Computed values

BiRuO₃ (11-20) (R3c, rhombohedral), t_film = 8.7 Å; RPBE; E_vac − E_F 4.52 eV
BiSbTe₃, Sn_Sb in a sheet, on 1 of 4 sublattice sites; PBEsol; E_vac − E_F 4.96 eV
LiNiAl₂ (110) (Fm-3m, cubic), t_film = 8.3 Å; PBEsol; E_vac − E_F 3.68 eV
WMo (C2/m), (100) surface, 8.9 Å film; PBEsol; E_vac − E_F 4.80 eV
WC-type NbN (P-6m2), (11-20) surface, 7.4 Å film; PBE; E_vac − E_F 4.05 eV; vs expt.: NbN (phase not stated): work function 3.92 eV
TaMoSe₄, freestanding sheet; PBEsol+SOC; E_vac − E_F 5.43 eV
L10-ordered MnGa (110), t_film = 15.1 Å; PBEsol; E_vac − E_F 4.62 eV
MoSi2-type Zr2Pd (I4/mmm), (100) surface, 6.6 Å film; PBEsol; E_vac − E_F 3.48 eV